Relaxed structures from a DFT study of CdTe (F-43m); in shear on (110) along [1-10]

They can include metastable forms, forms that only their symmetry keeps from distorting, and reference structures, such as a clean host or a free molecule. Many lattices were held, and may come from another functional.

The crystal (CdTe), relaxed in r2SCAN with its shear strain held at 1.4% and its other strains free:
{"group": "F222", "cell": {"a": 6.508, "b": 6.554, "c": 6.6}, "sites": [["Cd", "4a", 0, 0, 0], ["Te", "4c", 0.25, 0.25, 0.25]]}

The crystal (CdTe), relaxed in r2SCAN with its shear strain held at 3.5% and its other strains free:
{"group": "C2", "cell": {"a": 6.434, "b": 6.563, "c": 4.63, "beta": 133.98}, "sites": [["Cd", "2a", 0, 0, 0], ["Te", "2b", 0, 0.75, 0.5]]}

The crystal (CdTe), relaxed in r2SCAN with its shear strain held at 7% and its other strains free:
{"group": "C2", "cell": {"a": 6.308, "b": 6.584, "c": 4.621, "beta": 132.93}, "sites": [["Cd", "2a", 0, 0.0002, 0], ["Te", "2b", 0, 0.7498, 0.5]]}

The crystal (CdTe), relaxed in r2SCAN with its shear strain held at 10.5% and its other strains free:
{"group": "C2", "cell": {"a": 6.174, "b": 6.621, "c": 4.605, "beta": 131.84}, "sites": [["Cd", "2a", 0, 0.0004, 0], ["Te", "2b", 0, 0.7496, 0.5]]}

The crystal (CdTe), relaxed in r2SCAN with its shear strain held at 14% and its other strains free:
{"group": "C2", "cell": {"a": 6.033, "b": 6.671, "c": 4.584, "beta": 130.71}, "sites": [["Cd", "2a", 0, 0.0007, 0], ["Te", "2b", 0, 0.7493, 0.5]]}

The crystal (CdTe), relaxed in r2SCAN with its shear strain held at 17.5% and its other strains free:
{"group": "C2", "cell": {"a": 5.888, "b": 6.728, "c": 4.558, "beta": 129.53}, "sites": [["Cd", "2a", 0, 0.0012, 0], ["Te", "2b", 0, 0.7488, 0.5]]}

The crystal (CdTe), relaxed in r2SCAN with its shear strain held at 21% and its other strains free:
{"group": "C2", "cell": {"a": 5.737, "b": 6.794, "c": 4.533, "beta": 128.35}, "sites": [["Cd", "2a", 0, 0.0014, 0], ["Te", "2b", 0, 0.7486, 0.5]]}

The crystal (CdTe), relaxed in r2SCAN with its shear strain held at 24.5% and its other strains free:
{"group": "C2", "cell": {"a": 5.584, "b": 6.861, "c": 4.505, "beta": 127.12}, "sites": [["Cd", "2a", 0, 0.0019, 0], ["Te", "2b", 0, 0.7481, 0.5]]}

The crystal (CdTe), relaxed in r2SCAN with its shear strain held at 28% and its other strains free:
{"group": "C2", "cell": {"a": 5.428, "b": 6.933, "c": 4.472, "beta": 125.79}, "sites": [["Cd", "2a", 0, 0.0025, 0], ["Te", "2b", 0, 0.7475, 0.5]]}

The crystal (CdTe), relaxed in r2SCAN with its shear strain held at 31.5% and its other strains free:
{"group": "C2", "cell": {"a": 5.27, "b": 7.009, "c": 4.438, "beta": 124.42}, "sites": [["Cd", "2a", 0, 0.0031, 0], ["Te", "2b", 0, 0.7469, 0.5]]}

The crystal (CdTe), relaxed in r2SCAN with its shear strain held at 35% and its other strains free:
{"group": "C2", "cell": {"a": 5.113, "b": 7.076, "c": 4.408, "beta": 123.02}, "sites": [["Cd", "2a", 0, 0.0036, 0], ["Te", "2b", 0, 0.7464, 0.5]]}

The crystal (CdTe), relaxed in r2SCAN with its shear strain held at 38.5% and its other strains free:
{"group": "C2", "cell": {"a": 4.962, "b": 7.14, "c": 4.372, "beta": 121.43}, "sites": [["Cd", "2a", 0, 0.0047, 0], ["Te", "2b", 0, 0.7453, 0.5]]}

The crystal (CdTe), relaxed in r2SCAN with its shear strain held at 42% and its other strains free:
{"group": "C2", "cell": {"a": 4.816, "b": 7.2, "c": 4.332, "beta": 119.7}, "sites": [["Cd", "2a", 0, 0.006, 0], ["Te", "2b", 0, 0.744, 0.5]]}

The crystal (CdTe), relaxed in r2SCAN with its shear strain held at 45.5% and its other strains free:
{"group": "C2", "cell": {"a": 4.679, "b": 7.252, "c": 4.288, "beta": 117.76}, "sites": [["Cd", "2a", 0, 0.0078, 0], ["Te", "2b", 0, 0.7422, 0.5]]}

The crystal (CdTe), relaxed in r2SCAN with its shear strain held at 49% and its other strains free:
{"group": "C2", "cell": {"a": 4.554, "b": 7.296, "c": 4.239, "beta": 115.6}, "sites": [["Cd", "2a", 0, 0.01, 0], ["Te", "2b", 0, 0.74, 0.5]]}

The crystal (CdTe), relaxed in r2SCAN with its shear strain held at 52.5% and its other strains free:
{"group": "C2", "cell": {"a": 4.44, "b": 7.336, "c": 4.185, "beta": 113.24}, "sites": [["Cd", "2a", 0, 0.0126, 0], ["Te", "2b", 0, 0.7374, 0.5]]}

The crystal (CdTe), relaxed in r2SCAN with its shear strain held at 56% and its other strains free:
{"group": "C2", "cell": {"a": 4.341, "b": 7.366, "c": 4.13, "beta": 110.71}, "sites": [["Cd", "2a", 0, 0.0157, 0], ["Te", "2b", 0, 0.7343, 0.5]]}

The crystal (CdTe), relaxed in r2SCAN with its shear strain held at 63% and its other strains free:
{"group": "C2", "cell": {"a": 4.217, "b": 7.399, "c": 3.997, "beta": 104.81}, "sites": [["Cd", "2a", 0, 0.0236, 0], ["Te", "2b", 0, 0.7264, 0.5]]}

The crystal (CdTe), relaxed in r2SCAN with its shear strain held at 61.25% and its other strains free:
{"group": "C2", "cell": {"a": 4.235, "b": 7.398, "c": 4.033, "beta": 106.39}, "sites": [["Cd", "2a", 0, 0.0213, 0], ["Te", "2b", 0, 0.7287, 0.5]]}

The crystal (CdTe), relaxed in r2SCAN with its shear strain held at 59.5% and its other strains free:
{"group": "C2", "cell": {"a": 4.263, "b": 7.389, "c": 4.069, "beta": 107.93}, "sites": [["Cd", "2a", 0, 0.0193, 0], ["Te", "2b", 0, 0.7307, 0.5]]}

The crystal (CdTe), relaxed in PBEsol with its shear strain held at 1.4% and its other strains free:
{"group": "F222", "cell": {"a": 6.444, "b": 6.489, "c": 6.534}, "sites": [["Cd", "4a", 0, 0, 0], ["Te", "4c", 0.25, 0.25, 0.25]]}

The crystal (CdTe), relaxed in PBEsol with its shear strain held at 3.5% and its other strains free:
{"group": "C2", "cell": {"a": 6.371, "b": 6.497, "c": 4.585, "beta": 133.98}, "sites": [["Cd", "2a", 0, 0, 0], ["Te", "2b", 0, 0.75, 0.5]]}

The crystal (CdTe), relaxed in PBEsol with its shear strain held at 7% and its other strains free:
{"group": "C2", "cell": {"a": 6.247, "b": 6.517, "c": 4.575, "beta": 132.92}, "sites": [["Cd", "2a", 0, 0.0002, 0], ["Te", "2b", 0, 0.7498, 0.5]]}

The crystal (CdTe), relaxed in PBEsol with its shear strain held at 10.5% and its other strains free:
{"group": "C2", "cell": {"a": 6.115, "b": 6.551, "c": 4.561, "beta": 131.84}, "sites": [["Cd", "2a", 0, 0.0005, 0], ["Te", "2b", 0, 0.7495, 0.5]]}

The crystal (CdTe), relaxed in PBEsol with its shear strain held at 14% and its other strains free:
{"group": "C2", "cell": {"a": 5.977, "b": 6.597, "c": 4.539, "beta": 130.69}, "sites": [["Cd", "2a", 0, 0.0008, 0], ["Te", "2b", 0, 0.7492, 0.5]]}

The crystal (CdTe), relaxed in PBEsol with its shear strain held at 17.5% and its other strains free:
{"group": "C2", "cell": {"a": 5.833, "b": 6.653, "c": 4.517, "beta": 129.54}, "sites": [["Cd", "2a", 0, 0.0011, 0], ["Te", "2b", 0, 0.7489, 0.5]]}

The crystal (CdTe), relaxed in PBEsol with its shear strain held at 21% and its other strains free:
{"group": "C2", "cell": {"a": 5.685, "b": 6.714, "c": 4.49, "beta": 128.34}, "sites": [["Cd", "2a", 0, 0.0015, 0], ["Te", "2b", 0, 0.7485, 0.5]]}

The crystal (CdTe), relaxed in PBEsol with its shear strain held at 24.5% and its other strains free:
{"group": "C2", "cell": {"a": 5.531, "b": 6.785, "c": 4.46, "beta": 127.08}, "sites": [["Cd", "2a", 0, 0.002, 0], ["Te", "2b", 0, 0.748, 0.5]]}

The crystal (CdTe), relaxed in PBEsol with its shear strain held at 28% and its other strains free:
{"group": "C2", "cell": {"a": 5.377, "b": 6.853, "c": 4.425, "beta": 125.74}, "sites": [["Cd", "2a", 0, 0.0027, 0], ["Te", "2b", 0, 0.7473, 0.5]]}

The crystal (CdTe), relaxed in PBEsol with its shear strain held at 31.5% and its other strains free:
{"group": "C2", "cell": {"a": 5.221, "b": 6.924, "c": 4.393, "beta": 124.38}, "sites": [["Cd", "2b", 0, 0.0033, 0.5], ["Te", "2a", 0, 0.7467, 0]]}

The crystal (CdTe), relaxed in PBEsol with its shear strain held at 35% and its other strains free:
{"group": "C2", "cell": {"a": 5.062, "b": 6.999, "c": 4.358, "beta": 122.94}, "sites": [["Cd", "2b", 0, 0.004, 0.5], ["Te", "2a", 0, 0.746, 0]]}

The crystal (CdTe), relaxed in PBEsol with its shear strain held at 38.5% and its other strains free:
{"group": "C2", "cell": {"a": 4.908, "b": 7.066, "c": 4.321, "beta": 121.37}, "sites": [["Cd", "2a", 0, 0.005, 0], ["Te", "2b", 0, 0.745, 0.5]]}

The crystal (CdTe), relaxed in PBEsol with its shear strain held at 42% and its other strains free:
{"group": "C2", "cell": {"a": 4.756, "b": 7.132, "c": 4.282, "beta": 119.68}, "sites": [["Cd", "2a", 0, 0.0061, 0], ["Te", "2b", 0, 0.7439, 0.5]]}

The crystal (CdTe), relaxed in PBEsol with its shear strain held at 45.5% and its other strains free:
{"group": "C2", "cell": {"a": 4.61, "b": 7.191, "c": 4.237, "beta": 117.78}, "sites": [["Cd", "2b", 0, 0.0078, 0.5], ["Te", "2a", 0, 0.7422, 0]]}

The crystal (CdTe), relaxed in PBEsol with its shear strain held at 49% and its other strains free:
{"group": "C2", "cell": {"a": 4.463, "b": 7.254, "c": 4.191, "beta": 115.81}, "sites": [["Cd", "2a", 0, 0.0095, 0], ["Te", "2b", 0, 0.7405, 0.5]]}

The crystal (CdTe), relaxed in PBEsol with its shear strain held at 52.5% and its other strains free:
{"group": "C2", "cell": {"a": 4.326, "b": 7.309, "c": 4.145, "beta": 113.67}, "sites": [["Cd", "2a", 0, 0.0115, 0], ["Te", "2b", 0, 0.7385, 0.5]]}

The crystal (CdTe), relaxed in PBEsol with its shear strain held at 59.5% and its other strains free:
{"group": "C2", "cell": {"a": 4.12, "b": 7.388, "c": 4.028, "beta": 108.36}, "sites": [["Cd", "2a", 0, 0.0174, 0], ["Te", "2b", 0, 0.7326, 0.5]]}

The crystal (CdTe), relaxed in PBEsol with its shear strain held at 63% and its other strains free:
{"group": "C2", "cell": {"a": 4.091, "b": 7.376, "c": 3.948, "beta": 104.98}, "sites": [["Cd", "2a", 0, 0.0223, 0], ["Te", "2b", 0, 0.7277, 0.5]]}

The crystal (CdTe), relaxed in PBEsol with its shear strain held at 56% and its other strains free:
{"group": "C2", "cell": {"a": 4.21, "b": 7.351, "c": 4.094, "beta": 111.23}, "sites": [["Cd", "2a", 0, 0.014, 0], ["Te", "2b", 0, 0.736, 0.5]]}

The crystal (CdTe), relaxed in RPBE with its shear strain held at 1.4% and its other strains free:
{"group": "F222", "cell": {"a": 6.67, "b": 6.717, "c": 6.764}, "sites": [["Cd", "4a", 0, 0, 0], ["Te", "4c", 0.25, 0.25, 0.25]]}

The crystal (CdTe), relaxed in RPBE with its shear strain held at 3.5% and its other strains free:
{"group": "C2", "cell": {"a": 6.598, "b": 6.72, "c": 4.748, "beta": 133.98}, "sites": [["Cd", "2a", 0, 0, 0], ["Te", "2b", 0, 0.75, 0.5]]}

The crystal (CdTe), relaxed in RPBE with its shear strain held at 7% and its other strains free:
{"group": "C2", "cell": {"a": 6.468, "b": 6.745, "c": 4.737, "beta": 132.92}, "sites": [["Cd", "2a", 0, 0.0002, 0], ["Te", "2b", 0, 0.7498, 0.5]]}

The crystal (CdTe), relaxed in RPBE with its shear strain held at 10.5% and its other strains free:
{"group": "C2", "cell": {"a": 6.336, "b": 6.772, "c": 4.724, "beta": 131.83}, "sites": [["Cd", "2a", 0, 0.0004, 0], ["Te", "2b", 0, 0.7496, 0.5]]}

The crystal (CdTe), relaxed in RPBE with its shear strain held at 14% and its other strains free:
{"group": "C2", "cell": {"a": 6.197, "b": 6.813, "c": 4.705, "beta": 130.69}, "sites": [["Cd", "2a", 0, 0.0007, 0], ["Te", "2b", 0, 0.7493, 0.5]]}

The crystal (CdTe), relaxed in RPBE with its shear strain held at 17.5% and its other strains free:
{"group": "C2", "cell": {"a": 6.053, "b": 6.864, "c": 4.683, "beta": 129.52}, "sites": [["Cd", "2a", 0, 0.001, 0], ["Te", "2b", 0, 0.749, 0.5]]}

The crystal (CdTe), relaxed in RPBE with its shear strain held at 21% and its other strains free:
{"group": "C2", "cell": {"a": 5.906, "b": 6.919, "c": 4.656, "beta": 128.29}, "sites": [["Cd", "2a", 0, 0.0015, 0], ["Te", "2b", 0, 0.7485, 0.5]]}

The crystal (CdTe), relaxed in RPBE with its shear strain held at 24.5% and its other strains free:
{"group": "C2", "cell": {"a": 5.753, "b": 6.984, "c": 4.626, "beta": 127.01}, "sites": [["Cd", "2a", 0, 0.0019, 0], ["Te", "2b", 0, 0.7481, 0.5]]}

The crystal (CdTe), relaxed in RPBE with its shear strain held at 28% and its other strains free:
{"group": "C2", "cell": {"a": 5.599, "b": 7.05, "c": 4.591, "beta": 125.62}, "sites": [["Cd", "2a", 0, 0.0027, 0], ["Te", "2b", 0, 0.7473, 0.5]]}

The crystal (CdTe), relaxed in RPBE with its shear strain held at 31.5% and its other strains free:
{"group": "C2", "cell": {"a": 5.443, "b": 7.119, "c": 4.557, "beta": 124.22}, "sites": [["Cd", "2a", 0, 0.0033, 0], ["Te", "2b", 0, 0.7467, 0.5]]}

The crystal (CdTe), relaxed in RPBE with its shear strain held at 35% and its other strains free:
{"group": "C2", "cell": {"a": 5.287, "b": 7.187, "c": 4.52, "beta": 122.72}, "sites": [["Cd", "2a", 0, 0.0042, 0], ["Te", "2b", 0, 0.7458, 0.5]]}

The crystal (CdTe), relaxed in RPBE with its shear strain held at 38.5% and its other strains free:
{"group": "C2", "cell": {"a": 5.132, "b": 7.254, "c": 4.48, "beta": 121.1}, "sites": [["Cd", "2b", 0, 0.0052, 0.5], ["Te", "2a", 0, 0.7448, 0]]}

The crystal (CdTe), relaxed in RPBE with its shear strain held at 42% and its other strains free:
{"group": "C2", "cell": {"a": 4.986, "b": 7.313, "c": 4.435, "beta": 119.31}, "sites": [["Cd", "2b", 0, 0.0066, 0.5], ["Te", "2a", 0, 0.7434, 0]]}

The crystal (CdTe), relaxed in RPBE with its shear strain held at 45.5% and its other strains free:
{"group": "C2", "cell": {"a": 4.842, "b": 7.372, "c": 4.385, "beta": 117.34}, "sites": [["Cd", "2b", 0, 0.0083, 0.5], ["Te", "2a", 0, 0.7417, 0]]}

The crystal (CdTe), relaxed in RPBE with its shear strain held at 49% and its other strains free:
{"group": "C2", "cell": {"a": 4.714, "b": 7.421, "c": 4.329, "beta": 115.13}, "sites": [["Cd", "2b", 0, 0.0106, 0.5], ["Te", "2a", 0, 0.7394, 0]]}

The crystal (CdTe), relaxed in RPBE with its shear strain held at 52.5% and its other strains free:
{"group": "C2", "cell": {"a": 4.595, "b": 7.464, "c": 4.271, "beta": 112.76}, "sites": [["Cd", "2a", 0, 0.0131, 0], ["Te", "2b", 0, 0.7369, 0.5]]}

The crystal (CdTe), relaxed in RPBE with its shear strain held at 59.5% and its other strains free:
{"group": "C2", "cell": {"a": 4.394, "b": 7.546, "c": 4.133, "beta": 107.31}, "sites": [["Cd", "2b", 0, 0.02, 0.5], ["Te", "2a", 0, 0.73, 0]]}

The crystal (CdTe), relaxed in RPBE with its shear strain held at 56% and its other strains free:
{"group": "C2", "cell": {"a": 4.485, "b": 7.504, "c": 4.209, "beta": 110.21}, "sites": [["Cd", "2b", 0, 0.0162, 0.5], ["Te", "2a", 0, 0.7338, 0]]}
